Calculated properties

According to DFT-LDA, SnS2 [Fd-3m] (-3.6% uniaxial strain along [001]) has an elastic strain energy of 4.836 meV per atom and a stress along the uniaxial loading direction (positive for tension) of -1.851 GPa.
At the MACE-MPA-0 (machine-learned potential) level, beta-BaHfP2O8 (-1.5% biaxial strain in the (0001) plane) shows an elastic strain energy of 4.654 meV per atom and an average in-plane stress (tensile positive) of -3.223 GPa.
According to r²SCAN, monoclinic Ga2 S2 Te1 [Cc] (-1.5% uniaxial strain along [100]) has an elastic strain energy of 0.993 meV per atom and a stress along the uniaxial loading direction (positive for tension) of -0.828 GPa.
According to AM05, trigonal Cd1 Mg1 S1 Se1 [P3m1] (+3% biaxial strain in the (0001) plane) has an elastic strain energy of 11.65 meV per atom and an average in-plane stress (tensile positive) of 2.360 GPa.
According to r²SCAN, In5Ga2Sb3As4 [R3m] (-1.2% uniaxial strain along [0001]) has an elastic strain energy of 1.236 meV per atom and a stress along the uniaxial loading direction (positive for tension) of -1.113 GPa.
According to r²SCAN+rVV10, monoclinic Pb2 S3 Tl2 [C2/m] (-1% biaxial strain in the (001) plane) has an elastic strain energy of 1.235 meV per atom and an average in-plane stress (tensile positive) of -0.722 GPa.
According to GFN1-xTB (tight binding), Ru (-1.5% uniaxial strain along [11-20]) has an elastic strain energy of 3.954 meV per atom and a stress along the uniaxial loading direction (positive for tension) of -6.222 GPa.
At the BEEF-vdW level, trigonal Ir1 Li1 Te2 [P-3m1] (+2.25% shear strain between [11-20] and [1-100]) shows an elastic strain energy of 1.680 meV per atom and a shear stress of 1.073 GPa.
According to CHGNet 0.3.0 (machine-learned potential), rhombohedral Si3 Sn1 [R-3m] (+3% biaxial strain in the (0001) plane) has an elastic strain energy of 8.406 meV per atom and an average in-plane stress (tensile positive) of 2.157 GPa.
According to MACE-MPA-0 (machine-learned potential), Sn2Si7C [R3m] (-1.5% biaxial strain in the (0001) plane) has an elastic strain energy of 4.484 meV per atom and an average in-plane stress (tensile positive) of -2.319 GPa.
According to PET-MAD-S 1.6 (machine-learned potential), trigonal As1 Ga3 N2 [P3m1] (-1% biaxial strain in the (10-10) plane) has an elastic strain energy of 2.054 meV per atom and an average in-plane stress (tensile positive) of -2.343 GPa.
According to r²SCAN+D4, rhombohedral Cd1 Mg1 S5 Zn3 [R3m] (+2% biaxial strain in the (0001) plane) has an elastic strain energy of 6.692 meV per atom and an average in-plane stress (tensile positive) of 2.492 GPa.
At the GGA-PBEsol level, trigonal Au1 In1 Ni1 Sn1 [P3m1] (+0.75% biaxial strain in the (11-20) plane) (remark: doubtful) shows an elastic strain energy of 0.884 meV per atom.
At the r²SCAN level, monoclinic Br1 Cl1 I2 Rb2 [Cm] (+1.12% shear strain between [001] and [010]) shows an elastic strain energy of 0.156 meV per atom and a shear stress of 0.102 GPa.
At the AM05 level, cubic Cs1 N4 Rb1 V2 [F-43m] (-1% uniaxial strain along [110]) shows an elastic strain energy of 0.663 meV per atom and a stress along the uniaxial loading direction (positive for tension) of -1.123 GPa.
At the HSE12s level, MnCo2Al [Fm-3m] (+0.8% biaxial strain in the (001) plane) (remark: doubtful) shows an elastic strain energy of 0.856 meV per atom and an average in-plane stress (tensile positive) of 1.209 GPa.
According to GGA-PBEsol, trigonal Cd1 Te5 Zn4 [P3m1] (-2% biaxial strain in the (0001) plane) has an elastic strain energy of 7.200 meV per atom and an average in-plane stress (tensile positive) of -2.035 GPa.
According to PET-OMAD-S (machine-learned potential), trigonal C2 Ge3 Sn1 [P3m1] (+1.6% biaxial strain in the (0001) plane) has an elastic strain energy of 5.503 meV per atom and an average in-plane stress (tensile positive) of 3.226 GPa.
At the r²SCAN+D3(BJ) level, trigonal Pt1 S2 Se2 Ti1 [P3m1] (-2% uniaxial strain along [1-100]) shows an elastic strain energy of 3.353 meV per atom and a stress along the uniaxial loading direction (positive for tension) of -2.534 GPa.
At the rev-vdW-DF2 level, AlB2N3 [Cm] (-2% uniaxial strain along [100]) shows an elastic strain energy of 2.745 meV per atom and a stress along the uniaxial loading direction (positive for tension) of -4.921 GPa.
According to GGA-PBEsol, monoclinic Pb3 Se2 Sn3 Te4 [C2/m] (+3% biaxial strain in the (010) plane, other dimensions held) has an elastic strain energy of 17.36 meV per atom and an average in-plane stress (tensile positive) of 2.716 GPa.
At the SevenNet-l3i5 (machine-learned potential) level, trigonal C5 Si3 Ti1 W1 [P3m1] (-1.6% uniaxial strain along [11-20]) shows an elastic strain energy of 2.209 meV per atom and a stress along the uniaxial loading direction (positive for tension) of -3.854 GPa.
According to BEEF-vdW, Hf2SnS3Se3 [P3m1] (+3% biaxial strain in the (0001) plane) has an elastic strain energy of 17.75 meV per atom and an average in-plane stress (tensile positive) of 3.474 GPa.
At the Stillinger-Weber (force field) level, hexagonal ZnTe [P6_3mc] (+1.8% shear strain between [1-100] and [11-20]) shows an elastic strain energy of 0.583 meV per atom and a shear stress of 0.366 GPa.
At the PET-OMat-S (machine-learned potential) level, Sc3Ni2Zn [P4/mmm] (-1.2% biaxial strain in the (100) plane) shows an elastic strain energy of 1.905 meV per atom and an average in-plane stress (tensile positive) of -1.542 GPa.
According to PET-MAD-S 1.6 (machine-learned potential), α-Sn [Fd-3m] (+3% biaxial strain in the (001) plane) has an elastic strain energy of 10.04 meV per atom and an average in-plane stress (tensile positive) of 1.518 GPa.
At the r²SCAN+D3(BJ) level, ZrTe [P4/nmm] (+2.4% biaxial strain in the (001) plane, other dimensions held) shows an elastic strain energy of 19.03 meV per atom and an average in-plane stress (tensile positive) of 4.820 GPa.
At the r²SCAN level, monoclinic Ge2 O7 Sc1 Y1 [C2] (-2.4% biaxial strain in the (001) plane, other dimensions held) shows an elastic strain energy of 15.43 meV per atom and an average in-plane stress (tensile positive) of -8.147 GPa.
According to PET-MAD-S 1.6 (machine-learned potential), cubic Ge5 N8 Sn1 [F-43m] (+0.8% biaxial strain in the (001) plane) has an elastic strain energy of 1.330 meV per atom and an average in-plane stress (tensile positive) of 2.550 GPa.
At the rVV10 level, HfRuI6 [P-31m] (-1.5% biaxial strain in the (0001) plane) shows an elastic strain energy of 1.724 meV per atom and an average in-plane stress (tensile positive) of -0.540 GPa.
According to r²SCAN, trigonal As4 Ga1 In3 [P-3m1] (+3% shear strain between [1-100] and [0001]) has an elastic strain energy of 1.111 meV per atom and a shear stress of 0.500 GPa.
According to DFT-LDA, monoclinic Cl1 Cs5 F4 [C2/m] (+2.25% shear strain between [100] and [010]) has an elastic strain energy of 1.041 meV per atom and a shear stress of 0.566 GPa.